Computed values

| Formula | Symmetry | Case | Method | Remark | Result |
|---|---|---|---|---|---|
| tetragonal Ag5 Al3 | I4mm | Li dopant on an Ag site (site 2 of 4), doped with 5% lithium | DFT (r2SCAN) | - | a-axis lattice constant 4.068 Å; lattice parameter c 15.95 Å; average distance from the dopant site to its 12 nearest neighbors 2.814 Å; change in average atomic volume -0.372 % |
| Ag4Al7 | C2/m | - | EAM (force field) | without LO-TO splitting | highest phonon wavenumber at q = 0 (without LO–TO splitting) 281 cm⁻¹ |
| tetragonal Co1 Cu3 Sc4 | P4/mmm | - | SevenNet-l3i5 (machine-learned potential) | - | atomic volume 16.8 Å3/atom |
| RuNiGaAl | Pmmm | - | r2SCAN+rVV10 | - | density of states N(E) averaged over approximately E_F ± 0.4 eV 0.296 states/eV per atom |